Simulation summary

| Formula | Symmetry | System | Method | Remark | Result |
|---|---|---|---|---|---|
| SrBPO5 | P3121 | neutral He interstitial, 24-atom cell | HSE06 | - | calculated maximum gap around the Fermi energy 7.855 eV; calculated energy gap between occupied and unoccupied states 7.855 eV |
| W3Mo5 | Pmm2 | - | LDA | - | mean density of states in a window of roughly ±0.4 eV centred on EF 0.604 states/eV per atom |
| Cd2Sn2As3Sb | C2 | Se atom occupying an As lattice site (site 1 of 2), 1 of 12 replaced | HSE06 | - | calculated energy gap between occupied and unoccupied states 0.000 eV |
| Na3Sr3La3O2F16 | P1 | pair in the close arrangement | HISS | doubtful: it includes the strain energy of another functional's geometry | pair interaction energy E_int (negative values indicate attraction) -1.416 eV |
| ZrSnPtS6 | Cm | freestanding sheet, 2 ML | r2SCAN+rVV10 | - | energy of cleavage 0.32 J m-2 |
| CoPtNi2 | I-4m2 | - | r2SCAN | - | length of lattice vector a 3.635 Å; cell length c 7.241 Å |
| molybdenum iron boride (Mo2FeB2) | P4/mbm | - | PBEsol+DMFT | - | long-time d-shell moment in the paramagnet (maximum over sites) 1.591 μB; largest unscreened (instantaneous) d-shell local moment 2.197 μB |
| Y4CuIn | P21/m | (001) slab, thickness t = 8.4 Å | N12 | doubtful: it includes the strain energy of another functional's geometry | surface formation energy 1.28 J m-2 |